Simulation summary

Task: estimate the rev-vdW-DF2 result for AlPrSi in I41md, tetragonal (remark: 4f moments left out).
Answer: net magnetization 0.00 μB/atom

Task: estimate the r²SCAN result for a (110) slab of ZrSc4O in C2/c, monoclinic.
Answer: γ_surf 1.38 J/m2

Task: estimate the r²SCAN result for FeSc6Sb2 in P-62m, hexagonal.
Answer: average Sc 2p3/2 screening shift -0.17 eV

Task: estimate the HSE06 result for ilmenite SnMgO3.
Answer: calculated band-gap energy 4.59 eV
When SnMgO3 (phase not stated) is measured, the optical gap is 3.38 eV (film, direct allowed, spray-deposited from 1:1 Mg:Sn solution, annealed at 500 C, Tauc plot).

Task: estimate the phonons alone in r²SCAN, at 300 K result for ZrNbRh6 in Fm-3m (spin-orbit: if heavy).
Answer: phonon contribution to the electrical resistivity at 300 K at the r2SCAN level, with any spin-orbit coupling (SOC) correction included 9.50 μΩ-cm and conduction-electron mean free path at 300 K calculated with r2SCAN plus any correction for spin-orbit interaction 10.7 nm

Task: estimate the r²SCAN+U with independent particles and HSE06's gap, at long wavelengths result for V4Ti2O9 in P-3c1, trigonal (gap: HSE06, wavelength: 540, thickness: 500).
Answer: static refractive index in the independent-particle approximation 2.83 and long-wavelength birefringence in the independent-particle approximation 0.529

Task: estimate the r²SCAN+rVV10 result for α-AlCuCl4.
Answer: net magnetization 0.00 μB/atom

Q: What does r²SCAN give for a (010) slab of ordered Mg0.5Hg0.5Se in Pmn21, orthorhombic?
A: The ionization energy is 6.01 eV.

Q: What does r²SCAN give for a (11-22) slab of Co6LiGe6 in P6/mmm, hexagonal?
A: The γ_surf is 1.59 J/m2.

Q: What does r²SCAN give for a (100) slab of GaNaTe2 in I4/mcm, tetragonal?
A: The γ_surf is 0.17 J/m2.

Q: What does r²SCAN+D4 give for ordered W0.875Mo0.125Se2 in P-6m2, hexagonal?
A: The mean atomic volume is 20.9 Å^3/atom.

Q: What does r²SCAN give for BaPdGa in Pnma?
A: The ΔEf is -0.61 eV/atom.

Q: What does r²SCAN+rVV10 give for TaZn2N3 in Cmc21, orthorhombic?
A: The D_calc is 7.83 g/cc, the ΔE vs. competing phases is -99 meV/atom and the cohesive energy Ec is 5.04 eV/atom.

Q: What does HSE06 give for Ca2La2MgTi3O12 in P1?
A: The calculated band-gap energy is 3.83 eV.

Task: estimate the r²SCAN result for LuPaO4 in P4/mmm.
Answer: largest eigenvalue of κ_lat (r2SCAN, phonon BTE, T = 300 K) 10.92 W/(m K)

Q: What does HSE06 give for SnSe5 in C2/m, monoclinic?
A: The mean atomic volume is 27.6 Å^3/atom.

Q: What does r²SCAN give for orthorhombic ZnSiN2?
A: The largest eigenvalue of κ_lat (r2SCAN, phonon BTE, T = 300 K) is 60.24 W/(m K) and the lattice thermal conductivity enhancement on isotopic purification at 300 K (r2SCAN) is 3.4 %.

Q: What does r²SCAN give for α-BeH2?
A: The G is 26 GPa and the Young's modulus (Y) is 60 GPa.

Q: What does G0W0@r²SCAN give for calcite-type ScBO3?
A: The calculated lowest direct G₀W₀ quasiparticle gap including SOC is 7.60 eV and the calculated offset of the smallest direct gap above the band gap in G0W0 with SOC is 0.00 eV.

Task: estimate the r²SCAN with independent particles and r²SCAN's gap, where absorption reaches 1 per μm result for PaCsO3 in Pm-3m, cubic (gap: own, wavelength: 589, thickness: 500) (remark: by direct transitions alone, 0.58 eV above the indirect gap).
Answer: photon energy at which the absorption coefficient reaches 1 μm⁻¹ 3.79 eV

Q: What does r²SCAN give for Y3Te2 in R-3m, rhombohedral?
A: The D_calc is 5.57 g/cc, the ΔE vs. competing phases is 63 meV/atom, the cohesive energy Ec is 4.57 eV/atom and the DOS at the Fermi level is 0.59 per eV per atom.

Q: What does r²SCANh give for Ga5Sc3O12 in Ia-3d, cubic?
A: The calculated band-gap energy is 5.21 eV.

Q: What does full matrix elements in PBEsol, on HSE06's bands give for BaS3 in P-421m, tetragonal?
A: The electron mobility calculated with full electron–phonon matrix elements is 21 cm2/V·s.

Q: What does r²SCAN+D4 give for SiSeS in P21/c, monoclinic?
A: The energy barrier for interlayer sliding is 1.21 meV/Å² and the energy barrier for interlayer sliding at the more resistant gap if two exist is 1.21 meV/Å².